Relaxed structures from a DFT study of interstitial Ga near the interface of amorphous Al2O3 on amorphous InGa3Zn2O8

They can include metastable forms and reference structures, such as a clean host or a free molecule. Learned potentials proposed many of the starting structures, and made any amorphous part.

A periodic cell (Al104Ga61In20O316Zn40, charge +2, net moment 1 μB), relaxed in HSE06:
541
Lattice="11 11 0 -11 11 0 0 0 25.3497" pbc="T T T"
Ga -2.614 14.853 0.11
O 7.82 9.348 0.232
O -3.122 9.357 0.221
O 0.296 9.873 0.242
Ga -2.669 3.926 0.278
In 2.563 14.915 0.349
O 0.297 20.93 0.302
In 2.529 3.886 0.434
Zn 7.242 11.228 0.497
O 5.619 7.159 0.645
O -5.374 7.218 0.743
Zn -3.418 11.319 0.664
Zn -7.39 11.683 0.697
Zn 3.581 11.684 0.654
Ga -1.392 9.057 0.889
Ga 5.551 16.264 0.927
Ga -1.424 20.112 0.924
Ga 3.489 7.318 0.96
Ga -5.435 16.214 0.95
O -2.04 16.428 0.982
Ga 3.433 18.35 0.992
O 3.709 5.447 1.136
O -2.023 5.483 1.116
O 3.7 16.478 1.098
In 0.013 6.184 1.236
O 1.554 7.703 1.153
O -5.159 14.194 1.21
O 5.809 14.171 1.182
In -0.032 17.179 1.156
O 1.51 18.71 1.17
O -1.879 13.731 1.394
Zn 0.079 13.877 1.543
O -2.014 2.859 1.632
O 2.978 13.319 1.641
Zn -0.073 2.894 1.696
O 3.337 10.101 1.714
O 0.433 11.975 1.664
O -7.953 13.318 1.717
O 0.376 1.023 1.764
Zn 1.493 9.667 1.835
O -7.69 10.129 1.776
Zn -9.526 9.671 1.891
O -1.965 10.517 2.11
O 9.032 10.477 2.185
O 6.291 11.332 2.194
O -4.636 11.389 2.179
O 0.794 4.48 2.345
O -1.092 7.778 2.308
O 0.758 15.506 2.313
O -1.105 18.756 2.284
Ga -4.91 13.112 2.635
Ga 6.085 13.083 2.597
Zn -2.698 17.386 2.56
O 3.985 7.799 2.745
O -4.985 5.51 2.761
Zn -2.666 6.393 2.757
O -7.067 7.819 2.771
O -4.985 16.514 2.801
Ga -0.619 11.354 3.032
O -3.72 7.981 3.096
O 7.295 7.951 3.1
Ga 10.328 11.363 3.133
Zn -2.085 14.458 3.086
Zn -2.305 3.644 3.322
Ga -5.369 7.29 3.281
Ga 5.652 7.293 3.374
Ga 3.903 9.874 3.428
In -3.66 9.987 3.407
In 7.343 9.98 3.43
Ga 2.861 13.018 3.426
Ga -7.123 9.891 3.488
Ga -8.133 13.019 3.489
O 0.431 9.819 3.551
O 0.426 20.825 3.588
O 4.679 13.549 3.834
O 1.006 6.724 3.877
Ga -0.24 8.067 3.933
O -6.272 13.53 3.923
O -3.62 13.47 3.927
Zn -6.208 15.562 3.898
Zn 4.797 15.573 3.868
O -2.03 16.131 3.929
O 1.021 17.775 3.949
Ga -0.275 19.075 3.908
O 7.285 13.418 3.964
Ga 1.288 15.872 4.038
Ga 1.305 4.824 4.087
O 2.913 11.353 4.102
O -8.103 11.37 4.179
O -0.945 12.779 4.183
O -0.969 1.806 4.297
O -2.268 5.232 4.301
Zn 2.854 7.133 4.282
O 5.469 9.704 4.364
O -5.514 9.828 4.36
Zn 2.87 18.182 4.395
O 1.77 13.955 4.533
O 1.805 2.969 4.602
O 3.156 5.209 4.697
O 3.143 16.21 4.664
O 3.001 8.914 4.997
O -2.385 10.633 4.956
O 8.604 10.643 4.986
O -5.814 7.268 5.132
O -7.935 8.968 5.091
Zn -9.374 10.315 5.129
Zn 1.644 10.329 5.086
O 5.186 7.204 5.202
Ga -2.637 12.458 5.165
Ga 8.34 12.485 5.224
Ga 5.543 13.474 5.528
O -0.926 7.984 5.603
Ga -5.464 13.441 5.634
O -4.969 15.267 5.645
O 5.952 15.285 5.582
O -0.953 19.038 5.581
Zn -0.079 13.813 5.718
In -2.943 15.733 5.672
O 0.564 4.708 5.834
O 0.57 15.698 5.787
Zn -0.258 2.904 5.866
Ga 4.638 8.857 5.964
Ga -6.196 8.95 5.97
O 6.679 12.179 6.144
In -3.153 4.98 6.204
O -4.208 12.286 6.316
Zn 4.923 5.811 6.44
O -2.071 13.834 6.354
Zn 4.884 16.878 6.369
O -2.204 2.842 6.5
In 2.465 3.882 6.547
In 2.511 14.908 6.472
Zn -0.185 17.374 6.475
Zn -0.22 6.331 6.619
In -1.933 9.469 6.653
In 9.108 9.529 6.716
O 0.623 10.295 6.666
O 4.107 13.489 6.711
O 0.561 21.302 6.69
O -6.875 13.527 6.81
O -6.28 10.543 7.011
O 4.559 10.462 6.966
O -1.912 16.756 7.056
O -3.936 9.101 7.156
O 7.076 9.169 7.301
Ga 6.326 10.835 7.379
O 1.094 13.483 7.407
O 1.388 18.068 7.419
O 0.993 2.485 7.473
O -1.794 5.723 7.477
O -4.662 6.01 7.65
O 1.316 7.087 7.569
Ga -4.519 10.808 7.662
O 3.689 16.125 7.72
Ga 0.901 19.757 7.738
O 3.656 5.118 7.766
O -6.698 8.129 7.797
O 4.176 8.107 7.791
Ga 0.86 8.797 7.8
Zn -9.513 11.594 7.789
Zn 1.52 11.58 7.769
O -4.799 17.061 7.89
O 8.873 11.218 8.121
O -2.376 11.204 8.156
In -2.97 13.311 8.252
O -0.911 8.878 8.422
Ga 4.454 12.957 8.423
O -0.849 19.65 8.396
Ga -6.506 12.959 8.514
In 8.059 13.227 8.47
Zn -2.995 16.759 8.523
Ga -7.067 9.869 8.612
Ga 3.835 9.861 8.644
Zn 2.984 17.795 8.588
Zn 2.887 6.762 8.715
O 6.131 12.195 8.691
In -4.764 7.809 8.775
O -8.915 9.601 8.822
O -4.795 12.327 8.844
In 6.029 7.948 8.887
O -7.798 11.768 8.897
O 3.175 11.759 8.88
Ga 5.444 15.839 8.934
O 2.033 9.545 8.968
O -3.894 3.979 9.06
Ga -5.72 15.883 9.088
Ga 0.368 2.779 9.229
Ga 0.41 13.662 9.15
O -1.303 14.188 9.153
Zn -2.25 5.171 9.263
O -3.802 15.087 9.298
O -1.356 3.235 9.541
O -5.34 9.835 9.505
O 0.278 11.808 9.533
O 0.258 0.894 9.707
O 5.423 9.786 9.674
O 4.433 14.315 9.656
Ga -1.383 10.884 9.768
Ga 9.576 11.005 9.839
O -6.535 14.326 9.754
O 1.594 3.984 9.887
O -3.156 7.212 9.933
Ga -1.445 7.877 9.896
O -3.18 18.287 9.855
Ga -1.406 18.828 9.908
O -6.098 6.32 9.964
O 4.756 6.373 10.046
O 1.506 14.874 10.016
O -0.81 6.232 10.301
Zn -9.047 11.088 10.342
Zn 2.013 11.093 10.427
O -0.873 17.111 10.381
O 2.181 18.096 10.509
Zn 6.263 11.378 10.563
O 8.21 12.067 10.583
Zn -4.624 11.316 10.678
In -2.049 15.232 10.727
O -2.643 11.843 10.831
Ga 3.019 3.345 10.906
O 2.248 6.966 10.863
O -1.187 9.395 10.921
Ga 3.087 14.273 10.897
O -1.206 20.441 10.916
In 0.997 16.571 11.088
In 0.768 5.434 11.291
O -7.991 9.833 11.311
O 3.049 9.829 11.439
O -8.618 12.739 11.55
O 2.357 12.739 11.562
In -1.869 2.695 11.681
Zn -3.128 6.442 11.818
Ga 4.059 6.516 11.787
Ga 4.481 17.429 11.756
Zn -3.549 17.721 11.751
Ga 2.197 19.357 11.903
O -0.805 14.106 12.041
O 3.457 15.738 12.004
O -0.04 3.599 12.116
O -2.815 4.553 12.144
O 3.421 4.702 12.097
Ga 2.142 8.432 12.105
O -5.789 12.033 12.072
O 5.297 12.097 12.062
O 5.721 7.271 12.331
O -3.039 15.982 12.264
O -4.918 7.039 12.41
Ga -1.758 12.493 12.354
O -0.314 11.287 12.473
Zn -7.408 11.165 12.582
O -0.794 1.089 12.781
Ga 0.988 1.523 12.814
O 0.509 19.134 12.819
Ga -1.232 20.125 12.772
Ga -1.071 9.322 12.864
Zn 4.13 10.684 12.859
O -2.804 19.158 12.914
O -2.486 8.024 12.972
Ga 1.3 12.118 12.956
O 3.447 18.463 12.954
O 0.575 8.374 13.101
O 0.46 16.342 13.091
O 3.317 7.535 13.246
O -3.189 13.298 13.24
O 0.698 5.674 13.382
Ga -4.975 12.93 13.403
Ga 6.128 12.945 13.42
O -9.158 10.982 13.498
Ga -4.234 8.334 13.601
Ga 6.442 8.382 13.609
O 7.976 13.172 13.608
Al -0.206 14.779 13.611
O 5.956 14.756 13.623
O 2.336 10.872 13.747
Zn 4.102 15.239 13.744
Al -3.203 4.153 13.822
Zn 4.019 4.237 13.831
O -4.448 10.128 13.836
O 5.991 10.141 13.839
O -5.133 14.734 13.752
Al -3.3 15.135 13.797
Al 0.135 4.09 13.904
O 1.332 2.771 14.05
O 0.974 13.543 14.036
Al 0.566 17.819 14.069
O 9.691 10.045 14.348
Al 0.72 7.093 14.371
Ga 9.346 11.992 14.549
O -1.509 4.069 14.606
O -1.293 9.976 14.638
O -1.622 14.905 14.64
O -3.536 5.639 14.809
Al -7.359 7.483 14.826
O -3.571 16.606 14.846
O 4.169 16.737 15.022
O 4.163 5.739 15.135
Al 3.693 7.534 15.087
O -5.223 7.65 15.111
O -7.697 9.285 15.063
Ga -1.477 11.791 15.065
O 5.409 12.463 15.127
O 1.963 17.691 15.074
O -0.786 18.207 15.086
O 5.8 7.63 15.21
Al -9.064 10.447 15.162
O -5.511 12.419 15.15
O -0.665 7.23 15.417
O 3.542 9.275 15.414
Al -4.578 10.895 15.383
Al 6.258 10.917 15.418
O 3.185 14.456 15.409
O 3.258 3.444 15.549
O 2.035 6.825 15.476
Al 2.216 10.419 15.451
Al -5.159 5.839 15.642
Al -5.156 16.806 15.72
Al -1.031 19.937 15.733
O -0.526 1.908 15.836
Al 1.451 2.506 15.823
Al -2.243 6.474 15.762
O 7.939 11.383 15.829
Al 2.415 16.109 15.832
Al -2.293 17.477 15.761
O 0.785 4.279 15.862
Al 2.478 5.118 15.924
Al 1.394 13.524 15.851
O 0.734 15.254 15.918
O -8.758 11.935 16.034
Al -1.001 8.909 16.071
O 0.735 9.619 16.114
O -3.019 11.39 16.082
O 2.302 12.044 16.103
O -2.644 19.235 16.144
O 0.611 20.601 16.055
O -2.718 8.183 16.155
Al -6.232 13.74 16.221
Al 4.691 13.768 16.176
O -0.421 12.874 16.252
Al -1.218 3.556 16.381
Al -1.149 14.62 16.45
O -5.305 9.803 16.538
O 5.778 15.155 16.464
O -5.193 15.152 16.58
Al -6.969 9.337 16.708
O 5.788 9.792 16.662
Al -4.392 8.232 16.754
Al 6.704 8.246 16.804
O -7.043 7.614 16.912
O 8.093 13.86 16.942
O -2.026 5.165 16.962
O -2.874 13.893 17.039
O -1.963 16.208 16.957
O -4.334 6.378 17.207
O 4.076 7.551 17.159
Al 4.186 9.293 17.207
O -4.213 17.392 17.218
Al -3.698 4.403 17.365
Al 7.99 12.187 17.45
Al -3.638 15.443 17.409
O -8.129 10.171 17.611
O 2.849 10.268 17.623
Al -3.055 12.265 17.624
O 2.579 16.306 17.562
O 2.579 5.225 17.666
O -6.692 12.929 17.68
O 4.352 13.011 17.689
O 1.563 2.555 17.761
O 1.602 13.619 17.822
Al 1.111 20.589 17.814
Al 1.149 9.626 17.853
Al -8.311 11.993 17.913
Al 2.713 12.111 17.948
O -0.784 9.112 18.125
Al 2.891 17.951 18.147
O -0.64 3.468 18.196
Al 2.817 6.895 18.181
O 1.428 7.961 18.317
O -0.632 14.527 18.274
O 1.456 18.934 18.259
O -0.69 20.112 18.299
Al 1.194 4.301 18.389
O -4.482 11.613 18.392
O 6.591 11.624 18.35
O 9.432 11.813 18.412
Al 1.243 15.353 18.381
Al -0.032 1.8 18.531
O -4.131 8.533 18.489
O 6.955 8.518 18.539
Al -0.054 12.828 18.489
O 0.156 5.729 18.593
O -10.045 11.219 18.587
O 0.886 11.23 18.595
O -1.635 11.85 18.569
O 0.198 16.754 18.68
Al -1.508 5.056 18.941
Al -3.722 6.826 18.943
Al -0.226 7.42 18.997
Al -1.451 16.072 19.028
Al -3.667 17.817 18.999
Al -0.187 18.461 19.048
O -3.455 4.746 19.089
O -1.976 6.858 19.096
O -3.428 15.785 19.133
Al -5.878 12.533 19.238
Al 5.216 12.552 19.212
O -1.935 17.852 19.169
O 4.662 9.344 19.372
Al -4.598 10.041 19.432
Al -1.5 10.269 19.364
Al 9.555 10.307 19.379
Al 6.438 9.992 19.512
O -6.255 9.339 19.639
O -7.597 11.906 19.688
O 3.419 11.965 19.659
O 3.561 17.771 19.747
O 3.478 6.761 19.789
O 1.912 4.242 20.106
O -4.968 6.409 20.128
O 5.991 6.425 20.102
O -5.01 13.885 20.13
O 2.01 15.254 20.06
O 0.531 1.913 20.237
O -2.993 10.089 20.237
O 8.062 10.245 20.239
O 0.526 12.922 20.241
O 6.063 13.836 20.203
Al 4.906 7.827 20.49
Al -9.922 11.173 20.483
Al 1.021 11.179 20.47
Al 6.223 15.648 20.542
Al -4.823 15.677 20.524
Al -6.034 7.815 20.616
O -8.851 9.737 20.617
O 2.146 9.756 20.56
Al 3.841 10.485 20.613
O 5.664 11.386 20.589
O -1.148 4.719 20.667
O 0.222 7.466 20.714
Al -7.17 10.44 20.706
O -5.287 11.435 20.66
O -1.153 15.697 20.746
O -0.503 10.305 20.777
Al 3.04 16.5 20.832
O 0.243 18.503 20.759
O -0.484 21.399 20.819
Al 2.992 5.468 20.853
O 6.292 8.794 21.235
Al 1.422 14.032 21.205
Al 1.372 3 21.268
O 4.422 4.576 21.395
O 4.46 15.584 21.402
Al 1.787 8.154 21.505
Al 6.682 12.672 21.546
Al -4.403 12.782 21.468
Al 0.12 5.795 21.551
O -4.691 8.593 21.57
Al 0.148 16.814 21.596
Al 1.783 19.162 21.564
O 3.681 8.235 21.805
O -7.332 8.211 21.874
Al -3.321 9.545 21.893
Al 7.677 9.652 21.86
O -2.712 13.284 21.911
O 1.916 17.279 21.931
O -3.739 4.877 22.049
O 1.87 6.256 21.953
O 8.354 13.373 21.97
O -3.757 15.836 22.012
Al -2.062 4.221 22.11
Al -2.125 15.082 22.081
O 2.774 13.415 22.225
O 1.046 11.4 22.271
O -9.904 11.463 22.28
O -8.239 13.459 22.278
O 0.472 3.965 22.4
O 0.603 15.028 22.36
O -7.026 10.916 22.514
O 3.946 10.905 22.456
Al -0.308 10.147 22.58
Al 4.225 14.337 22.629
Al -0.304 21.248 22.611
O -1.827 9.008 22.704
O 7.063 11.125 22.738
Al -6.793 14.382 22.678
O -1.858 20.115 22.726
O -1.15 5.935 22.831
O -3.819 11.074 22.85
O -5.317 13.43 22.845
O 5.697 13.398 22.854
O -1.035 17.057 22.875
O 0.905 8.819 23.018
Al 2.534 11.804 23.005
Al -8.434 11.833 23.065
O 0.883 19.888 23.059
O 5.103 6.415 23.327
Al -4.369 5.783 23.434
Al 4.275 7.907 23.41
Al 5.418 10.808 23.448
Al -2.487 12.334 23.422
Al -4.344 16.755 23.413
O -5.936 6.411 23.468
Al -1.677 7.434 23.546
Al -6.72 7.936 23.476
Al -5.549 10.813 23.526
Al -1.652 18.514 23.527
Al 8.778 12.757 23.585
O -1.661 14.678 23.823
O -1 11.441 23.859
O 10.075 11.575 23.922
O -3.346 18.128 23.946
O -1.665 3.595 23.955
O -3.353 7.116 24.025
O 5.493 9.12 24.011
Al 0.096 14.983 23.996
Al 0.105 3.986 24.08
O -5.532 9.151 24.134
O 4.125 14.447 24.396
O -6.887 14.483 24.438
O 2.986 8.009 24.601
O -8.037 8.068 24.645
O 2.175 11.519 24.666
O -8.828 11.582 24.724
Al 5.77 13.572 24.747
O -4.29 4.613 24.832
Al 1.151 8.37 24.751
O -3.428 12.919 24.815
Al -5.238 13.589 24.764
O -4.309 15.569 24.789
Al 1.127 19.44 24.787
O 5.236 11.792 24.923
O -5.816 11.861 24.918
O 7.57 12.943 24.868
O 0.988 5.174 25.002
O -0.641 7.682 24.967
Al 6.646 8.174 24.988
O 0.604 13.579 24.963
O 0.981 16.131 24.985
O -0.677 18.771 24.993
O 0.608 2.636 25.109
Al -4.348 8.202 25.053
Al 0.457 11.733 25.155
Al 0.474 0.777 25.262
